Simulation summary

[transition-state theory on HSE06-D3(BJ)//r2SCAN+rVV10] amorphous Si3N4 with 4.3 NH2 and 4.3 NH per nm², reaction Mo(CO)6 → Mo(CO)5* + CO at a full inhibitor layer of 1,2,4-triazole (bound by triazole + NH2* → C2H2N3* + NH3; 3.4 per nm²), less one molecule per cell,, 1.16 nm² cell, gas at 10 Pa (remark: not checked against measurements; its edge-sharing tetrahedra may be unusually reactive; one patch of a glass that a learned potential made; the slab has a lower form; with estimated vibrations): log10 of net reaction events per site per second at 150 °C, disregarding competing reactions = -11.1, log10 of net reaction events per site per second at 250 °C, disregarding competing reactions = -9.0, log10 of net reaction events per site per second at 350 °C, disregarding competing reactions = -7.6
[transition-state theory on rev-vdW-DF2//r2SCAN+rVV10] bare molybdenum(110), reaction MoO2Cl2 → MoOCl2* + O* at a full inhibitor layer of 1-hexyne (bound by BuCCH → C6H9* + ½ H2; 5.9 per nm²), 1.54 nm² cell, gas at 10 Pa (remark: not checked against measurements; from a constrained structure, not a true saddle; the inhibitors move aside, over an unknown barrier; the top may be a constrained point on the way into the layer; with estimated vibrations): log10 of net reaction events per site per second at 250 °C, disregarding competing reactions = -24.7, log10 of net reaction events per site per second at 400 °C, disregarding competing reactions = -19.3, log10 of net reaction events per site per second at 550 °C, disregarding competing reactions = -15.8